Formula; Space group; Case; Theory; Remark; Result; experiment
manganese arsenide; No. 194; wurtzite input cell; GGA-PBEsol; not the ground state; "density 5.699 g/cm³; mean distance to the nearest neighbour 2.439 Å; lattice constant a 4.225 Å; lattice constant c 4.895 Å; shortest distance from Mn to another atom 2.439 Å"; density 6.18 g/cm³, a = 3.71, c = 5.691 Å (NiAs type, 293 K)
ordered In1.5Al0.5O3; No. 146; -; LDA; -; volume 11 Å³ per atom; -
ordered Mg1.5Zn0.5SnO4; No. 166; -; GGA-PBEsol; doubtful; hole mass (harmonic mean over directions) 1.884 m_e; -
ordered In0.5Al0.5Sb; No. 156; -; GGA-PBE; -; volume 33 Å³ per atom; -